Calculated properties

With PBEsol, we obtain for an Al_{C} center in 4H-SiC (#186) (4H, Al on the C(h) site, relaxed off-center into an interstitial–vacancy-like configuration, q = +4, 1 unpaired electron) (remark: rough, as its electronic state depends on the k-points; sensitive to a small gap between the defect's levels) an on-site IFC of Al (softest axis) of 12.9 eV/Å², a middle eigenvalue of the on-site force-constant matrix of Al of 20.1 eV/Å² and an on-site spring constant k_max of aluminum in the direction of greatest stiffness of 21.2 eV/Å².